Calculated properties

[r²SCAN] LaLu2Cu3Si3 (space group P-6m2, hexagonal): formation energy from the elements = -0.68 eV atom⁻¹
[r²SCAN+rVV10] SrBiO2Cl (space group Cmcm): formation energy from the elements = -2.30 eV atom⁻¹